Simulation summary

compound; system; functional; remark; result
Mn at the coincidence-site interface joining Rh(111) to TiN(001); Γ = 1/1.00 atoms/nm², 16:11 interface supercell, twisted by 4.3°, TiN lattice strained 2.4% and -0.8%; DFT-r2SCAN; "not checked against measurements; an idealized interface, with no sites tried inside the TiN; the host has moments that may be an artifact"; free-surface segregation energy, solute on the TiN fracture surface, referenced to a substitutional site in bulk rhodium (negative if bound) 2.75 eV
sigma-5 (210)[001] symmetric tilt grain boundary in fcc Rh with Pd impurity; 0.81 nm² per solute atom; DFT-r2SCAN; "not checked against measurements; the host has moments that may be an artifact"; E(solute at its most stable site on either fracture surface) − E(solute on a substitutional site in bulk Rh) -0.80 eV